Simulation summary

crystal; space group; method; total magnetic moment per atom [μB/atom]
CaTiBr5; C2/c; r2SCAN+D3(BJ); 0.14
K2IrF6; P-3m1; GGA-PBEsol; 0.11